Simulation summary

compound; space group; theory; theoretical largest spacing between adjacent energy levels near the Fermi level [eV]; theoretical HOMO-LUMO gap [eV]
monoclinic RbGaP; C2/m, No. 12; WC; 0.366; 0.366